Computed values

Q: What does a mean-field microkinetic model on optB88-vdW//rev-vdW-DF2 (worse than guessing on published processes) give for thermal ALD of Cu on Cu(111) from Cu(acac)2, then O2 (doses: 10 Pa for 2 s then 100 Pa for 10 s, with 5 s purges, acac: acetylacetonate) (remark: this model missed its lab check; the growth of metal is probably false, as such processes give oxides; the precursor already loosens a ligand as it lands; the model has no sink for the precursor's carbon, so any that stays limits growth; saturation is unsure, as dense layers rebuild the surface; self-limited growth)?
A: The net Cu growth per cycle at 200 °C is 3.3 atoms/nm² and the net Cu growth per cycle at 300 °C is 5.0 atoms/nm².